Relaxed structures from a DFT study of a Si vacancy near the interface of nitrided SiO2 on the polar faces of 4H-SiC

They can include metastable forms and reference structures, such as a clean host or a free molecule. Learned potentials proposed many of the starting structures, and made any amorphous part.

A periodic cell (C83H3N13O62Si121, charge +2), relaxed in HSE06:
282
Lattice="11.0972 0 0 -0.4268 11.089 0 -0.4669 -0.38 26.8402" pbc="T T T"
C 7.993 0.698 0.517
C 2.034 2.063 0.718
C 6.338 6.506 0.749
C 3.287 7.296 0.706
C 0.206 7.938 0.696
C 10.128 2.913 0.82
N 5.011 1.377 0.939
C 1.207 5.055 0.897
N 8.378 8.769 0.862
N 5.447 9.572 0.919
N 10.563 10.961 0.874
N 7.093 3.6 0.986
N 4.19 4.286 0.995
N 9.246 5.8 1.036
N 2.476 10.25 0.966
Si 9.732 1.102 1.247
Si 10.029 9.304 1.24
Si 7.137 10.012 1.175
Si 1.606 0.329 1.345
Si 6.681 1.901 1.343
Si 5.037 7.846 1.294
Si 1.994 8.556 1.342
Si 3.759 2.592 1.367
Si 0.765 3.319 1.436
Si 8.771 4.111 1.441
Si 5.838 4.773 1.442
Si 2.943 5.518 1.44
Si 8.043 7.048 1.395
Si 4.16 10.766 1.38
Si -0.168 6.244 1.484
C 1.598 0.382 3.243
C 9.629 0.882 3.229
C 6.708 1.854 3.238
C 5.01 7.803 3.212
C 1.933 8.524 3.24
C 7.377 10.087 3.219
C 3.712 2.59 3.265
C 0.709 3.305 3.305
C 8.836 4.027 3.309
C 5.852 4.825 3.308
C 2.87 5.573 3.31
C -0.154 6.335 3.335
C 7.97 7.033 3.274
C 9.923 9.432 3.261
C 4.198 10.726 3.264
C 8.831 10.489 3.366
Si 6.354 0.146 3.874
Si 3.315 0.869 3.897
Si 0.282 1.542 3.879
Si 8.401 2.271 3.883
Si 5.422 3.089 3.903
Si 2.441 3.818 3.919
Si 10.53 4.566 3.928
Si 7.555 5.294 3.925
Si 4.588 6.07 3.914
Si 1.571 6.8 3.916
Si 9.629 7.595 3.906
Si 6.754 8.312 3.858
Si 3.697 9.017 3.87
Si 0.658 9.793 3.873
C 6.325 0.127 5.777
C 3.3 0.866 5.787
C 0.275 1.568 5.772
C 8.421 2.292 5.778
C 5.436 3.085 5.789
C 2.439 3.824 5.797
C 10.54 4.576 5.801
C 7.56 5.31 5.802
C 4.585 6.067 5.795
C 1.578 6.796 5.8
C 9.659 7.584 5.792
C 6.725 8.303 5.768
C 3.697 9.006 5.772
C 0.678 9.756 5.77
Si 1.589 0.37 6.413
Si 6.705 1.857 6.432
Si 3.728 2.598 6.418
Si 0.725 3.335 6.411
Si 8.839 4.07 6.413
Si 5.85 4.818 6.429
Si 2.872 5.562 6.418
Si -0.132 6.315 6.417
Si 7.973 7.037 6.435
Si 4.986 7.788 6.424
Si 1.992 8.51 6.431
Si 4.146 10.718 6.421
Si 9.696 1.112 6.465
Si 10.126 9.248 6.492
Si 7.101 9.983 6.487
C 1.583 0.362 8.281
C 9.687 1.085 8.301
C 6.707 1.856 8.308
C 3.732 2.601 8.287
C 0.73 3.329 8.281
C 8.823 4.077 8.274
C 5.845 4.818 8.308
C 2.874 5.561 8.287
C -0.142 6.312 8.282
C 7.977 7.041 8.314
C 4.993 7.779 8.305
C 1.998 8.514 8.317
C 10.11 9.265 8.338
C 7.135 9.992 8.331
C 4.144 10.725 8.306
Si 4.994 1.366 8.949
Si 2.036 2.078 8.895
Si 10.093 2.843 8.879
Si 7.126 3.591 8.946
Si 1.161 5.094 8.89
Si 9.264 5.797 8.942
Si -0.105 -0.106 8.973
Si 7.977 0.633 8.969
Si 4.141 4.325 8.955
Si 6.266 6.54 8.954
Si 3.283 7.276 8.96
Si 0.297 8.011 8.972
Si 8.408 8.757 8.975
Si 5.406 9.488 8.966
Si 2.431 10.235 8.965
C 2.043 2.065 10.745
C 10.082 2.831 10.715
C 1.161 5.106 10.742
C 7.985 0.631 10.843
C 4.99 1.365 10.832
C 7.135 3.595 10.829
C 9.268 5.797 10.832
C 6.271 6.543 10.838
C 8.411 8.776 10.845
C 5.411 9.482 10.85
C -0.108 -0.099 10.853
C 4.144 4.327 10.852
C 3.276 7.269 10.856
C 0.276 8.014 10.863
C 2.422 10.229 10.863
Si 0.731 3.333 11.149
Si 8.862 4.061 11.448
Si 7.986 7.041 11.448
Si 1.592 0.396 11.52
Si 9.708 1.143 11.455
Si 6.694 1.874 11.454
Si 3.702 2.601 11.469
Si 5.861 4.819 11.487
Si 2.84 5.538 11.495
Si -0.124 6.27 11.5
Si 4.981 7.747 11.503
Si 1.984 8.493 11.494
Si 10.117 9.277 11.495
Si 7.114 9.997 11.473
Si 4.137 10.727 11.472
C 0.73 3.328 12.867
C 9.725 1.17 13.339
C 6.679 1.885 13.311
C 7.995 7.056 13.301
C 7.104 10.008 13.345
C 3.684 2.613 13.367
C 8.901 4.047 13.355
C 5.903 4.831 13.39
C 2.82 5.501 13.422
C -0.131 6.25 13.44
C 4.964 7.719 13.412
C 1.964 8.483 13.367
C 10.108 9.312 13.389
C 4.134 10.711 13.351
C 1.59 0.416 13.491
Si 0.357 1.84 13.897
Si 8.403 2.357 13.932
Si 2.207 3.735 13.885
Si -0.375 4.38 13.902
Si 7.662 5.33 13.929
Si 3.679 8.981 13.931
Si 6.251 0.163 13.955
Si 3.333 0.89 14.01
Si 5.417 3.129 13.997
Si 9.674 7.581 13.965
Si 6.695 8.26 13.976
Si 8.798 10.553 13.954
Si 4.547 5.959 14.058
Si 1.564 6.732 14.089
Si 0.716 9.74 14.075
C 0.734 3.298 15.181
O 7.963 5.453 15.533
H 6.705 8.254 15.454
O 3.478 8.941 15.547
O 3.64 0.974 15.626
O 8.387 2.191 15.564
O 8.543 10.742 15.58
N 6.296 0.418 15.688
N 5.37 3.109 15.749
O 4.546 5.673 15.689
N 9.501 7.778 15.669
N 0.733 9.424 15.809
N 1.633 6.796 15.858
Si 7.917 0.758 16.198
Si 5.053 1.473 16.296
H 0.72 3.269 16.268
Si 2.127 8.438 16.293
Si 8.993 6.318 16.434
Si 5.011 4.5 16.738
O 10.368 5.445 16.682
Si -0.621 8.777 16.699
Si 0.613 6.256 17.178
O 6.125 5.181 17.705
O 0.031 7.683 17.715
O 7.907 0.871 17.772
O 3.919 3.936 17.833
O 8.23 6.762 17.753
O 2.583 8.435 17.816
O 9.779 9.699 17.824
O 4.901 1.526 17.907
Si 6.881 6.347 18.526
O 1.155 5.658 18.605
O 5.972 7.675 18.696
O 0.287 0.657 18.829
Si 3.993 2.595 18.754
O 2.516 1.991 18.966
Si 10.017 10.479 19.216
Si 7.622 0.378 19.273
O 6.032 10.335 19.322
Si 2.469 8.857 19.355
O 2.075 10.423 19.382
Si 1.726 0.742 19.569
Si 5.536 8.835 19.738
O 9.005 -0.246 19.778
O 7.443 5.805 19.933
Si 0.682 6.38 20.021
O 3.948 8.77 19.981
O 7.411 1.721 20.142
O 10.146 6.21 20.123
O 1.43 7.838 20.083
O 4.621 2.81 20.218
O -0.377 9.821 20.561
Si 8.809 5.51 20.744
O 8.929 3.883 20.856
O 6.212 8.454 21.15
O 1.424 0.87 21.171
Si 7.92 2.704 21.33
O 1.189 5.673 21.398
Si 5.13 2.617 21.732
Si 0.214 10.684 21.821
O 6.551 3.375 21.901
O 5.423 1.073 22.154
O 8.574 6.112 22.221
O 7.613 10.415 22.16
O 8.648 1.837 22.497
Si 6.615 9.204 22.499
O 10.537 0.056 22.777
O 4.001 3.125 22.758
O 1.258 9.918 22.803
Si 8.982 0.331 22.98
Si 1.298 5.778 22.994
O 5.338 9.818 23.272
O 7.348 8.157 23.445
Si 5.279 0.238 23.524
O 1.833 4.365 23.535
Si 7.729 6.604 23.478
O 2.352 6.907 23.468
O 6.386 5.718 23.676
O -0.08 6.119 23.768
O 3.728 0.209 23.893
Si 3.19 3.669 24.023
Si 2.032 10.357 24.155
O 8.631 0.033 24.559
O 6.133 0.884 24.774
O 4.184 4.695 24.787
Si 5.286 5.867 24.829
O 8.629 6.518 24.806
O 4.579 7.326 24.75
Si 2.981 7.527 24.803
O 2.544 9.055 24.945
O 1.517 0.137 25.142
O 2.654 2.55 25.074
Si 10.117 6.05 25.097
O -0.048 2.169 25.231
O 8.27 2.386 25.366
Si 7.599 0.886 25.467
O 9.987 4.478 25.52
Si 1.438 1.662 25.667
Si 9.739 2.913 25.823
O 6.112 5.849 26.221
O 2.511 6.727 26.155
O -0.332 7.158 26.151
H 0.773 4.684 26.647

A periodic cell (C83H3N13O62Si121, charge +1, net moment 1 μB), relaxed in HSE06:
282
Lattice="11.0972 0 0 -0.4268 11.089 0 -0.4669 -0.38 26.8402" pbc="T T T"
C 7.983 0.694 0.492
C 2.018 2.06 0.735
C 3.252 7.288 0.706
C 6.317 6.493 0.766
C 0.152 7.956 0.759
Si 7.073 9.993 0.781
N 4.99 1.357 0.946
C 10.102 2.9 0.862
C 1.179 5.058 0.907
N 8.319 8.831 0.948
N 5.417 9.558 0.873
N 10.544 10.964 0.926
N 7.074 3.566 1.013
N 4.173 4.275 1.001
N 2.439 10.239 0.964
N 9.205 5.815 1.075
Si 5 7.808 1.309
Si 1.579 0.326 1.384
Si 9.728 1.078 1.38
Si 6.663 1.862 1.371
Si 3.743 2.582 1.388
Si 1.961 8.545 1.367
Si 10.02 9.34 1.417
Si 4.107 10.762 1.391
Si 0.748 3.321 1.463
Si 8.751 4.107 1.483
Si 5.822 4.747 1.463
Si 2.919 5.506 1.455
Si -0.197 6.25 1.521
Si 8.002 7.057 1.46
C 6.744 1.715 3.245
C 4.954 7.756 3.206
C 1.944 8.488 3.249
C 1.593 0.377 3.266
C 9.694 0.931 3.328
C 3.72 2.571 3.275
C 0.733 3.328 3.32
C 8.818 4.039 3.336
C 5.855 4.792 3.321
C 2.862 5.554 3.316
C 7.932 7.135 3.309
C 10.015 9.409 3.349
C 4.13 10.686 3.257
C -0.171 6.323 3.36
Si 6.279 -0.034 3.913
Si 3.299 0.853 3.912
Si 0.317 1.584 3.92
Si 8.418 2.254 3.932
Si 5.444 3.026 3.915
Si 2.452 3.814 3.936
Si 4.571 6.035 3.926
Si 1.562 6.779 3.937
Si 6.606 8.379 3.919
Si 3.662 8.976 3.881
Si 0.714 9.761 3.916
Si 10.528 4.561 3.953
Si 7.542 5.327 3.951
Si 9.64 7.611 3.961
C 9.242 10.601 4.028
C 8.928 10.504 5.57
C 6.287 0.111 5.789
C 3.308 0.858 5.795
C 0.328 1.609 5.794
C 8.418 2.333 5.803
C 5.448 3.071 5.792
C 2.461 3.825 5.809
C 10.551 4.562 5.819
C 7.561 5.32 5.815
C 4.586 6.053 5.801
C 1.586 6.782 5.814
C 9.683 7.539 5.822
C 6.692 8.273 5.795
C 3.712 8.986 5.778
C 0.751 9.732 5.792
Si 1.599 0.364 6.418
Si 9.718 1.105 6.383
Si 6.717 1.839 6.426
Si 3.74 2.587 6.421
Si 0.749 3.333 6.423
Si 8.836 4.073 6.417
Si 5.857 4.81 6.43
Si 2.881 5.555 6.428
Si -0.13 6.298 6.426
Si 7.979 7.042 6.439
Si 4.994 7.773 6.436
Si 2.015 8.501 6.44
Si 10.138 9.264 6.404
Si 7.177 9.997 6.355
Si 4.15 10.707 6.425
C 1.6 0.358 8.286
C 9.704 1.088 8.258
C 6.716 1.849 8.306
C 3.745 2.595 8.291
C 0.747 3.332 8.294
C 8.833 4.08 8.28
C 5.855 4.811 8.31
C 2.887 5.556 8.298
C -0.128 6.304 8.293
C 7.987 7.037 8.318
C 5 7.769 8.314
C 2.015 8.504 8.327
C 10.126 9.264 8.293
C 7.167 9.994 8.262
C 4.153 10.716 8.31
Si -0.102 -0.11 8.937
Si 8.003 0.621 8.928
Si 5.008 1.357 8.942
Si 2.047 2.073 8.893
Si 10.102 2.829 8.86
Si 7.139 3.582 8.938
Si 1.172 5.092 8.896
Si 9.275 5.796 8.939
Si 6.28 6.537 8.95
Si 8.427 8.767 8.936
Si 5.445 9.49 8.93
Si 4.152 4.319 8.954
Si 3.296 7.272 8.966
Si 0.299 8.018 8.952
Si 2.443 10.226 8.963
C 2.056 2.062 10.747
C 10.093 2.827 10.705
C -0.098 -0.102 10.835
C 8 0.627 10.82
C 5.001 1.36 10.83
C 7.146 3.591 10.825
C 1.174 5.105 10.75
C 9.28 5.794 10.832
C 6.283 6.538 10.837
C 8.425 8.775 10.825
C 5.431 9.48 10.83
C 4.155 4.323 10.855
C 3.288 7.265 10.863
C 0.285 8.014 10.855
C 2.434 10.223 10.865
Si 0.74 3.329 11.14
Si 9.719 1.138 11.433
Si 6.709 1.866 11.436
Si 8.874 4.057 11.435
Si 7.999 7.043 11.433
Si 7.131 9.996 11.45
Si 1.6 0.39 11.505
Si 3.714 2.595 11.463
Si 5.874 4.816 11.479
Si 2.852 5.535 11.494
Si -0.113 6.272 11.49
Si 4.996 7.748 11.489
Si 1.992 8.489 11.488
Si 10.126 9.277 11.475
Si 4.153 10.719 11.458
C 0.74 3.324 12.862
C 9.735 1.167 13.326
C 6.692 1.881 13.301
C 8.911 4.046 13.348
C 8.007 7.057 13.294
C 7.117 10.007 13.331
C 4.145 10.706 13.345
C 3.696 2.609 13.366
C 5.915 4.828 13.387
C 2.831 5.497 13.425
C -0.122 6.248 13.439
C 4.976 7.719 13.406
C 1.972 8.479 13.368
C 10.119 9.31 13.38
C 1.599 0.413 13.486
Si 6.262 0.159 13.939
Si 0.366 1.836 13.887
Si 8.414 2.354 13.916
Si 2.217 3.731 13.88
Si -0.366 4.377 13.891
Si 7.674 5.329 13.917
Si 3.689 8.977 13.924
Si 8.809 10.552 13.938
Si 3.344 0.885 13.999
Si 5.43 3.125 13.985
Si 4.56 5.958 14.048
Si 9.684 7.58 13.954
Si 6.707 8.262 13.962
Si 1.571 6.727 14.084
Si 0.725 9.739 14.065
C 0.74 3.295 15.175
H 6.72 8.26 15.441
O 7.97 5.454 15.528
O 3.489 8.934 15.545
O 3.651 0.969 15.62
O 8.398 2.19 15.553
O 8.554 10.739 15.57
N 6.307 0.415 15.679
N 5.382 3.107 15.744
O 4.56 5.677 15.685
N 9.512 7.778 15.665
N 0.742 9.425 15.808
N 1.633 6.792 15.862
Si 7.928 0.757 16.179
Si 5.064 1.47 16.284
H 0.724 3.266 16.263
Si 2.134 8.434 16.283
Si 8.996 6.322 16.427
Si 5.02 4.499 16.725
O 10.365 5.448 16.699
Si -0.613 8.778 16.692
Si 0.612 6.261 17.182
O 6.125 5.182 17.707
O 8.225 6.77 17.744
O 0.033 7.689 17.719
O 7.918 0.874 17.758
O 3.925 3.937 17.823
O 2.588 8.426 17.811
O 9.785 9.702 17.821
O 4.909 1.526 17.899
Si 6.876 6.357 18.515
O 1.146 5.666 18.619
Si 3.993 2.593 18.736
O 5.963 7.683 18.691
O 0.274 0.671 18.827
O 2.513 1.99 18.936
Si 10.012 10.485 19.209
Si 7.62 0.385 19.255
Si 2.463 8.86 19.343
O 6.028 10.344 19.309
O 2.061 10.424 19.357
Si 1.722 0.748 19.549
Si 5.529 8.847 19.729
O 8.998 -0.244 19.771
O 7.43 5.829 19.932
Si 0.667 6.396 20.028
O 3.941 8.787 19.977
O 7.402 1.728 20.123
O 10.127 6.231 20.122
O 1.427 7.848 20.086
O 4.597 2.804 20.214
O -0.381 9.838 20.56
Si 8.795 5.523 20.741
O 8.911 3.895 20.838
O 6.203 8.474 21.145
O 1.437 0.88 21.154
Si 7.901 2.716 21.311
O 1.147 5.698 21.42
Si 5.11 2.625 21.727
Si 0.216 10.705 21.814
O 6.532 3.387 21.88
O 5.416 1.083 22.153
O 8.559 6.106 22.227
O 7.628 10.416 22.157
O 8.626 1.851 22.481
Si 6.618 9.216 22.495
O 10.539 0.097 22.76
O 3.987 3.131 22.761
O 1.254 9.94 22.802
Si 8.981 0.353 22.969
Si 1.273 5.793 23.018
O 5.351 9.837 23.281
O 7.339 8.158 23.439
Si 5.279 0.255 23.528
O 1.82 4.374 23.531
Si 7.715 6.602 23.484
O 2.341 6.917 23.472
O 6.365 5.727 23.683
O -0.088 6.133 23.822
O 3.729 0.217 23.898
Si 3.171 3.673 24.03
Si 2.024 10.373 24.161
O 8.627 0.065 24.548
O 6.136 0.91 24.771
O 4.168 4.699 24.789
Si 5.271 5.869 24.847
O 8.607 6.52 24.813
O 4.563 7.33 24.771
Si 2.961 7.533 24.815
O 2.539 9.066 24.939
O 1.504 0.154 25.135
O 2.635 2.556 25.076
Si 10.095 6.069 25.149
O -0.06 2.191 25.257
O 8.267 2.422 25.371
Si 7.607 0.93 25.459
O 9.965 4.495 25.565
Si 1.422 1.67 25.692
Si 9.732 2.927 25.877
O 6.101 5.85 26.234
O 2.475 6.73 26.152
O -0.407 7.199 26.2
H 0.749 4.694 26.659

A periodic cell (C83H3N13O62Si121, charge +1, net moment 1 μB), relaxed in HSE06:
282
Lattice="11.0972 0 0 -0.4268 11.089 0 -0.4669 -0.38 26.8402" pbc="T T T"
C 7.983 0.695 0.493
C 2.018 2.06 0.736
C 3.252 7.288 0.706
C 6.317 6.494 0.766
C 0.152 7.956 0.76
Si 7.073 9.994 0.781
N 4.99 1.357 0.946
C 10.102 2.9 0.862
C 1.18 5.058 0.907
N 8.319 8.831 0.947
N 5.417 9.557 0.873
N 10.544 10.964 0.925
N 7.074 3.567 1.014
N 4.173 4.275 1.002
N 2.439 10.239 0.964
N 9.205 5.815 1.075
Si 4.999 7.808 1.31
Si 1.579 0.326 1.385
Si 9.729 1.078 1.38
Si 6.663 1.862 1.371
Si 3.743 2.582 1.389
Si 1.961 8.544 1.367
Si 10.021 9.34 1.417
Si 4.107 10.762 1.391
Si 0.748 3.321 1.464
Si 8.751 4.107 1.484
Si 5.823 4.747 1.464
Si 2.919 5.506 1.455
Si -0.197 6.25 1.521
Si 8.002 7.057 1.461
C 6.744 1.716 3.246
C 4.953 7.756 3.206
C 1.944 8.488 3.249
C 1.593 0.377 3.267
C 9.694 0.931 3.328
C 3.721 2.57 3.276
C 0.732 3.328 3.32
C 8.818 4.04 3.336
C 5.855 4.792 3.321
C 2.862 5.554 3.316
C 7.932 7.135 3.309
C 10.015 9.409 3.349
C 4.13 10.685 3.257
C -0.171 6.323 3.36
Si 6.28 -0.034 3.914
Si 3.299 0.853 3.913
Si 0.317 1.584 3.92
Si 8.419 2.255 3.932
Si 5.444 3.026 3.916
Si 2.452 3.814 3.936
Si 4.571 6.035 3.927
Si 1.562 6.779 3.937
Si 6.606 8.379 3.92
Si 3.662 8.976 3.881
Si 0.714 9.761 3.916
Si 10.528 4.561 3.954
Si 7.542 5.327 3.951
Si 9.64 7.611 3.961
C 9.243 10.601 4.029
C 8.927 10.504 5.57
C 6.287 0.111 5.79
C 3.308 0.858 5.795
C 0.328 1.608 5.794
C 8.418 2.333 5.803
C 5.448 3.071 5.793
C 2.461 3.825 5.809
C 10.551 4.561 5.82
C 7.561 5.32 5.816
C 4.586 6.053 5.802
C 1.586 6.781 5.815
C 9.682 7.539 5.823
C 6.692 8.273 5.796
C 3.712 8.986 5.779
C 0.751 9.731 5.792
Si 1.599 0.364 6.418
Si 9.717 1.105 6.384
Si 6.717 1.839 6.427
Si 3.74 2.587 6.422
Si 0.749 3.333 6.423
Si 8.836 4.073 6.417
Si 5.857 4.81 6.43
Si 2.881 5.555 6.429
Si -0.13 6.298 6.427
Si 7.979 7.042 6.439
Si 4.994 7.773 6.437
Si 2.015 8.5 6.441
Si 10.138 9.264 6.404
Si 7.177 9.997 6.356
Si 4.15 10.707 6.426
C 1.6 0.358 8.287
C 9.703 1.088 8.259
C 6.716 1.848 8.306
C 3.745 2.594 8.292
C 0.747 3.332 8.295
C 8.833 4.08 8.281
C 5.855 4.811 8.311
C 2.887 5.556 8.299
C -0.128 6.303 8.293
C 7.987 7.037 8.319
C 5 7.769 8.315
C 2.015 8.503 8.327
C 10.126 9.264 8.294
C 7.167 9.993 8.263
C 4.153 10.715 8.311
Si -0.103 -0.111 8.938
Si 8.003 0.621 8.928
Si 5.008 1.356 8.943
Si 2.047 2.073 8.894
Si 10.102 2.828 8.861
Si 7.138 3.582 8.939
Si 1.172 5.092 8.897
Si 9.274 5.796 8.94
Si 8.427 8.767 8.937
Si 5.445 9.49 8.931
Si 4.152 4.319 8.955
Si 6.279 6.537 8.95
Si 3.296 7.272 8.967
Si 0.298 8.018 8.952
Si 2.443 10.226 8.963
C 2.056 2.062 10.747
C 10.093 2.826 10.706
C -0.098 -0.102 10.836
C 7.999 0.627 10.821
C 5.001 1.359 10.831
C 7.146 3.59 10.826
C 1.173 5.104 10.751
C 9.28 5.794 10.833
C 6.283 6.537 10.838
C 8.425 8.775 10.825
C 5.431 9.48 10.831
C 4.155 4.323 10.856
C 3.288 7.265 10.864
C 0.285 8.014 10.855
C 2.434 10.222 10.866
Si 0.74 3.329 11.141
Si 9.719 1.137 11.434
Si 6.709 1.866 11.437
Si 8.874 4.056 11.436
Si 7.999 7.043 11.434
Si 1.6 0.39 11.506
Si 3.714 2.595 11.464
Si 5.874 4.815 11.479
Si 2.852 5.535 11.495
Si -0.114 6.271 11.491
Si 4.996 7.747 11.49
Si 1.992 8.489 11.488
Si 10.126 9.277 11.476
Si 7.131 9.995 11.451
Si 4.152 10.719 11.459
C 0.74 3.324 12.863
C 9.735 1.167 13.328
C 6.691 1.88 13.303
C 8.911 4.045 13.349
C 8.007 7.056 13.294
C 7.117 10.006 13.333
C 4.145 10.706 13.346
C 3.696 2.608 13.367
C 5.914 4.828 13.388
C 2.831 5.497 13.426
C -0.122 6.247 13.439
C 4.976 7.719 13.407
C 1.972 8.478 13.369
C 10.119 9.309 13.381
C 1.599 0.412 13.487
Si 6.262 0.158 13.94
Si 0.366 1.836 13.888
Si 8.414 2.354 13.918
Si 2.217 3.73 13.881
Si -0.366 4.377 13.893
Si 7.674 5.329 13.918
Si 3.689 8.977 13.925
Si 8.809 10.552 13.94
Si 3.343 0.884 14
Si 5.429 3.125 13.986
Si 4.56 5.958 14.049
Si 9.684 7.58 13.955
Si 6.707 8.261 13.963
Si 1.571 6.726 14.085
Si 0.725 9.739 14.066
C 0.74 3.295 15.176
H 6.72 8.258 15.443
O 7.968 5.454 15.529
O 3.489 8.933 15.546
O 3.65 0.968 15.621
O 8.397 2.19 15.554
O 8.554 10.739 15.571
N 6.306 0.415 15.681
N 5.382 3.106 15.745
O 4.559 5.677 15.686
N 9.512 7.778 15.666
N 0.742 9.424 15.809
N 1.633 6.791 15.863
Si 7.927 0.757 16.181
Si 5.064 1.469 16.285
H 0.724 3.266 16.264
Si 2.134 8.433 16.284
Si 8.995 6.322 16.428
Si 5.019 4.499 16.726
O 10.364 5.447 16.701
Si -0.613 8.778 16.693
Si 0.612 6.26 17.183
O 6.124 5.182 17.707
O 8.223 6.771 17.745
O 0.033 7.689 17.72
O 7.917 0.873 17.759
O 3.925 3.937 17.825
O 2.588 8.426 17.812
O 9.786 9.702 17.823
O 4.908 1.526 17.9
Si 6.875 6.357 18.516
O 1.145 5.665 18.62
Si 3.993 2.593 18.737
O 5.962 7.683 18.694
O 0.272 0.672 18.83
O 2.512 1.991 18.937
Si 10.012 10.485 19.211
Si 7.619 0.384 19.256
Si 2.462 8.861 19.344
O 6.026 10.344 19.311
O 2.059 10.424 19.357
Si 1.721 0.749 19.551
Si 5.528 8.847 19.731
O 8.996 -0.246 19.772
O 7.43 5.829 19.933
Si 0.667 6.396 20.029
O 3.94 8.788 19.979
O 7.402 1.727 20.125
O 10.127 6.231 20.123
O 1.427 7.848 20.087
O 4.596 2.803 20.216
O -0.381 9.838 20.562
Si 8.794 5.523 20.742
O 8.91 3.896 20.839
O 6.201 8.475 21.148
O 1.438 0.88 21.156
Si 7.901 2.716 21.312
O 1.147 5.698 21.421
Si 5.109 2.624 21.728
Si 0.217 10.706 21.816
O 6.531 3.386 21.881
O 5.415 1.083 22.155
O 8.559 6.107 22.227
O 7.628 10.416 22.159
O 8.626 1.852 22.483
Si 6.617 9.216 22.497
O 10.539 0.098 22.762
O 3.987 3.132 22.762
O 1.254 9.94 22.803
Si 8.981 0.354 22.971
Si 1.273 5.793 23.018
O 5.351 9.837 23.284
O 7.338 8.159 23.441
Si 5.278 0.255 23.531
O 1.82 4.375 23.533
Si 7.715 6.602 23.485
O 2.341 6.918 23.472
O 6.365 5.728 23.684
O -0.088 6.134 23.821
O 3.729 0.217 23.901
Si 3.171 3.674 24.031
Si 2.024 10.373 24.163
O 8.627 0.065 24.55
O 6.136 0.91 24.773
O 4.169 4.7 24.79
Si 5.271 5.87 24.848
O 8.607 6.521 24.813
O 4.563 7.331 24.771
Si 2.961 7.533 24.815
O 2.538 9.066 24.941
O 1.503 0.154 25.136
O 2.635 2.556 25.077
Si 10.095 6.07 25.149
O -0.06 2.192 25.257
O 8.267 2.423 25.371
Si 7.607 0.931 25.461
O 9.965 4.496 25.565
Si 1.422 1.671 25.693
Si 9.732 2.928 25.877
O 6.102 5.852 26.234
O 2.476 6.729 26.152
O -0.407 7.199 26.2
H 0.75 4.694 26.659
